Crystal; Symmetry; Case; Method; Remark; Result
Ba5Sr2Ca5; C2/m; -; DFT-HSE06; -; density of electronic states g(E) within roughly 0.4 eV on either side of the Fermi level 1.238 states/eV per atom
Ti3Co5; Cmmm; -; DFT-PBEsol; -; "density of electronic states g(E) within roughly 0.4 eV on either side of the Fermi level 0.771 states/eV per atom; spin polarization near the Fermi level -9.27 %; maximum spin magnetic moment on a single atom 0.341 Bohr magnetons"
RuCu3Zn4; P4/mmm; -; rev-vdW-DF2; -; density of electronic states g(E) within roughly 0.4 eV on either side of the Fermi level 0.364 states/eV per atom
CoAg2Cu2; Fmmm; -; WC; -; "density of electronic states g(E) within roughly 0.4 eV on either side of the Fermi level 0.692 states/eV per atom; spin polarization near the Fermi level -57.85 %; maximum spin magnetic moment on a single atom 1.490 Bohr magnetons"
YIn7; Fm-3m; neutral interstitial O, 32-site supercell; DFT-HSE06; -; density of electronic states g(E) within roughly 0.4 eV on either side of the Fermi level 0.420 states/eV per atom
VSi2; I4/mmm; neutral H interstitial, 27-atom cell; OFR2; -; density of electronic states g(E) within roughly 0.4 eV on either side of the Fermi level 0.394 states/eV per atom
Mg8YAg4; C2/m; Zn substitutional on Mg (12-fold site), substituted fraction x = 1/16; rev-vdW-DF2; -; density of electronic states g(E) within roughly 0.4 eV on either side of the Fermi level 0.473 states/eV per atom
Sc9Ga3O2; P-3m1; Pb substitutional on Ga (site 2 of 2), substituted fraction x = 1/6; DFT-PBEsol; -; density of electronic states g(E) within roughly 0.4 eV on either side of the Fermi level 0.859 states/eV per atom
Co3NiS8; C2/m; -; DFT-r2SCAN; -; density of electronic states g(E) within roughly 0.4 eV on either side of the Fermi level 0.559 states/eV per atom
W2FeB2; P4/mbm; -; vdW-DF-cx; -; "density of electronic states g(E) within roughly 0.4 eV on either side of the Fermi level 0.520 states/eV per atom; spin polarization near the Fermi level -29.88 %; maximum spin magnetic moment on a single atom 1.601 Bohr magnetons"
La2Rh4Ga3Al; C222; Li substituting for Ga (5-fold site), 1 in 9; DFT-HSE06; -; density of electronic states g(E) within roughly 0.4 eV on either side of the Fermi level 0.400 states/eV per atom
Hf4SSe6Te; Cm; neutral Te-on-Se antisite (site 4 of 6), 36-atom cell; rVV10; doubtful: the average over energy may be far from the value at the Fermi level itself, and can even change the other way; density of electronic states g(E) within roughly 0.4 eV on either side of the Fermi level 0.133 states/eV per atom